DFT results

formula & system & functional & remark & segregation energy L7 → L1 (negative = favourable) [eV] & ΔE_seg(7→5), negative = favourable [eV] \\
\hline
clean GaAs(001) with the β2(2×4) reconstruction & neutral Se atom on As's site, in-plane supercell area 2.55 nm² & RPBE//r²SCAN+rVV10 & r2SCAN+rVV10 missed its lab check; the reference has a trapped carrier, so it depends on that one's depth & -0.39 & -0.18 \\